compound  case  functional  remark  log10 of the net rate per site in s⁻¹, ignoring competing reactions (150 °C)  log10 of the net rate per site in s⁻¹, ignoring competing reactions (250 °C)  log10 of the net rate per site in s⁻¹, ignoring competing reactions (350 °C)  log10 of the net rate per site in s⁻¹, ignoring competing reactions (450 °C)
amorphous SiO2 with 4.1 OH per nm²  reaction PhSH → SPh* + H* (by S-H scission, opening one of the surface's Si-O bonds; PhSH = benzenethiol), 1.45 nm² cell, gas at 10 Pa  transition-state theory on r2SCAN+rVV10  this method missed its lab check on sticking probabilities; one patch of a glass that a learned potential made; the product can fall back, so it assumes a further step that takes 1 s; the slab has a lower form; with estimated vibrations  -16.8  -16.5  -16.3  -16.2